First-principles data

mBEEF predicts that tetragonal Ag2CuSbTe4 (space group I-42m, tetragonal) has a N(E) within ~0.2 eV of EF of 0.375 states/eV per atom. LDA gives rhombohedral WRu3Si4 (space group R3, rhombohedral) a N(E) within ~0.2 eV of EF of 0.570 states/eV per atom. r²SCAN predicts that ScPtPd2 (space group P4/mmm) (at 10 GPa) has a N(E) within ~0.2 eV of EF of 0.658 states/eV per atom and a mean Fermi velocity ⟨vF⟩ of 4.040 10⁵ m/s. LDA gives Ti2W2CN (space group I-4m2) a N(E) within ~0.2 eV of EF of 0.736 states/eV per atom.